PBEsol gives tin at the molybdenum position in zinc molybdenum oxide (ZnMoO4) in P2/c (1 out of 4) a net spin magnetization integrated over the cell of 2 Bohr magnetons and a highest spin moment of any atom of 0.344 Bohr magnetons.

optB88-vdW gives the (110) surface of Ba2MgSO6 in Fm-3m (5.5 Å film) a conduction band minimum below the vacuum level of 2.97 eV.